Simulation summary

formula, symmetry, case, functional, calculated band gap [eV]
Be2Zn3Se3Te2, R3m, at 1 GPa, HSE06 hybrid DFT, 1.94